Relaxed structures from a DFT study of the gas-phase protolysis Ni(tmeda)Cl2 + H2O2 → Ni(tmeda)(OOH)Cl + HCl; tmeda: tetramethylethylenediamine

They can include metastable forms and fragments. Learned potentials proposed many of the starting structures.

A free molecule (6 C, 1 Cl, 17 H, 2 N, 1 Ni and 2 O atoms, triplet), relaxed in ωB97X-D3(BJ):
29
pbc="F F F"
Ni -0.54 1.21 -0.246
C -0.329 0.288 2.581
H 0.724 0.584 2.516
H -0.896 1.188 2.85
H -0.457 -0.485 3.362
N -0.8 -0.211 1.28
C -2.221 -0.582 1.364
H -2.375 -1.409 2.082
H -2.8 0.29 1.696
H -2.583 -0.875 0.37
C 0.015 -1.349 0.813
H 0.24 -2.04 1.646
H -0.578 -1.906 0.075
C 1.307 -0.858 0.172
H 1.927 -1.717 -0.145
H 1.889 -0.279 0.902
N 1.018 0.031 -0.969
C 0.577 -0.727 -2.153
H -0.338 -1.287 -1.931
H 1.373 -1.415 -2.49
H 0.33 -0.02 -2.954
C 2.199 0.84 -1.311
H 3.039 0.195 -1.629
H 1.937 1.522 -2.131
H 2.489 1.448 -0.445
Cl 0.456 2.953 0.725
O -2.007 0.703 -1.33
O -1.488 1.582 -2.368
H -2.106 2.326 -2.332

A free molecule (6 C, 1 Cl, 17 H, 2 N, 1 Ni and 2 O atoms, singlet), relaxed in ωB97X-D3(BJ):
29
pbc="F F F"
Ni -0.061 -0.364 1.183
C 2.511 0.87 0.39
H 3.277 1.08 -0.378
H 2.965 0.391 1.264
H 2.05 1.813 0.716
N 1.468 -0.021 -0.154
C 2.068 -1.325 -0.493
H 2.874 -1.202 -1.239
H 2.467 -1.771 0.427
H 1.303 -2.003 -0.897
C 0.842 0.609 -1.336
H 1.499 0.529 -2.221
H 0.719 1.678 -1.116
C -0.51 -0.024 -1.603
H -0.384 -1.072 -1.908
H -1.037 0.495 -2.423
N -1.313 -0.011 -0.363
C -2.378 -1.03 -0.422
H -1.927 -2.021 -0.572
H -3.074 -0.815 -1.253
H -2.911 -1.026 0.537
C -1.921 1.311 -0.115
H -2.643 1.561 -0.914
H -2.424 1.276 0.859
H -1.144 2.086 -0.075
Cl 1.33 -0.943 2.796
O -1.531 -0.551 2.235
O -1.41 0.433 3.263
H -0.706 0.045 3.811

The reactants' complex (6 C, 2 Cl, 18 H, 2 N, 1 Ni and 2 O atoms, triplet), relaxed in ωB97X-D3(BJ):
31
pbc="F F F"
Ni -0.539 1.021 0.18
C -1.65 -1.366 -1.13
H -1.209 -0.975 -2.053
H -1.789 -2.46 -1.211
H -2.622 -0.879 -0.992
N -0.784 -1.049 0.022
C -1.384 -1.594 1.253
H -0.773 -1.304 2.118
H -1.46 -2.695 1.196
H -2.386 -1.167 1.383
C 0.577 -1.588 -0.184
H 0.534 -2.573 -0.681
H 1.033 -1.743 0.802
C 1.419 -0.62 -1.002
H 0.946 -0.442 -1.978
H 2.423 -1.047 -1.185
N 1.521 0.684 -0.319
C 2.062 1.7 -1.24
H 2.063 2.676 -0.736
H 1.425 1.772 -2.127
H 3.097 1.444 -1.532
C 2.402 0.604 0.859
H 2.45 1.588 1.339
H 2.004 -0.094 1.603
H 3.418 0.288 0.556
Cl -1.165 1.878 -1.83
Cl -0.268 1.513 2.385
O -3.247 1.591 1.793
H -2.388 1.706 2.267
O -2.771 1.183 0.513
H -2.939 1.947 -0.067
